Simulation summary

Task: estimate the DFT-PBEsol result for a (110) film of W6Ag (about 8 Å thick ({521} on the underlying cubic axes), with Ta for the outermost W).
Answer: density of states within about 0.2 eV of the Fermi level 0.862 states/eV per atom

Q: What does r²SCAN+D3(BJ) give for a (110) slab of Ru-Rh-Al compound Ru2RhAl3 [P4/mmm, #123] (6.3 Å thick)?
A: The density of states within about 0.2 eV of the Fermi level is 0.665 states/eV per atom.

Q: What does DFT-PBEsol give for a (110) slab of Ba-Mg-La compound BaMg3La2 [P4/mmm, #123] (11.3 Å thick)?
A: The density of states within about 0.2 eV of the Fermi level is 1.169 states/eV per atom.

Q: What does DFT-PBEsol give for a (10-11) slab of iron antimonide (Fe2Sb3) [R-3c, #167] (10.4 Å thick)?
A: The density of states within about 0.2 eV of the Fermi level is 0.816 states/eV per atom, the spin polarisation near the Fermi level is -19.21 % and the largest spin moment on one atom is 2.254 μB.

Task: estimate the DFT (LDA) result for a sheet of Hf4Se5Te3 [Pm, #6] (1-layer slab).
Answer: density of states within about 0.2 eV of the Fermi level 0.137 states/eV per atom

Q: What does DFT-HSE06 give for the La-Rh-Pd compound La2Rh2Pd [Immm, #71]?
A: The density of states within about 0.2 eV of the Fermi level is 0.310 states/eV per atom.

Q: What does BEEF-vdW give for SrMgAgAl2 [Imm2]?
A: The density of states within about 0.2 eV of the Fermi level is 0.503 states/eV per atom.

Q: What does DFT-PBEsol give for a (100) film of Ca-Ir-In compound Ca2Ir2In (~10 Å thick, indexed on the ordered crystal's axes)?
A: The density of states within about 0.2 eV of the Fermi level is 0.512 states/eV per atom.

Task: estimate the DFT-r2SCAN result for a (100) slab of La-Pd-Al compound LaPd5Al2 [I4/mmm, #139] (4.2 Å thick) (remark: doubtful).
Answer: density of states within about 0.2 eV of the Fermi level 0.516 states/eV per atom

Task: estimate the DFT-PBEsol result for a (100) slab of zirconium indium telluride (ZrInTe) [I4/mmm, #139] (8.0 Å thick) (remark: doubtful).
Answer: density of states within about 0.2 eV of the Fermi level 0.774 states/eV per atom

Q: What does DFT-r2SCAN give for the Ti-Pt-Cu-Al compound TiPtCuAl [F-43m, #216]?
A: The density of states within about 0.2 eV of the Fermi level is 0.362 states/eV per atom and the mean Fermi velocity is 2.760 10⁵ m/s.

Q: What does r²SCAN+rVV10 give for a (100) slab of copper zinc oxide (Cu2ZnO3) [Pmmn, #59] (5.9 Å thick)?
A: The density of states within about 0.2 eV of the Fermi level is 0.757 states/eV per atom.